Tl<sub>2</sub>SiCl<sub>6</sub> [#225] was studied in PBEsol, where its average electron effective mass equals 0.49 m₀.